At the LAK on r2SCAN geometries level, an O atom (bonded to 2 In, 1 Ga and 1 Zn; 2.73 Å from the defect) at interstitial H (charge -1; as a hydroxyl; nearest metals Zn at 2.1 Å, Ga at 2.4 Å, In at 2.5 Å, Zn at 2.6 Å and Zn at 2.7 Å) in non-crystalline InGaZnO4 (remark: such values missed their lab check; a learned potential made the glass; metals trap two of the electrons, and in HSE06 such forms are almost never as stable as charge +1; includes a lasting rearrangement of the glass) shows a quadrupole coupling C_Q of ¹⁷O of -2.84 MHz.